Calculated properties

formula; case; method; remark; result
RhAl (CsCl prototype), Σ3 (111)[1-10] symmetric tilt grain boundary, Mg on Al site; one solute atom per 0.61 nm²; DFT-PBEsol; not checked against measurements; impurity segregation energy at the most favourable site with respect to a substitutional lattice site in bulk RhAl (negative = exothermic) 0.08 eV
Cu on the Al site at the coincidence interface between RhAl(110) and O-terminated α-quartz SiO2(0001); substituting on the most open Al site, one solute atom per 1.25 nm², matched at 10:6 surface cells, rotated by 0°, SiO2 strained by 0.9% and -1.1%; DFT-r2SCAN; "not checked against measurements; an idealized interface, with no sites tried inside the SiO2; the partner has distorted"; solute segregation energy, referenced to a substitutional site in bulk RhAl (negative values favour segregation) 1.28 eV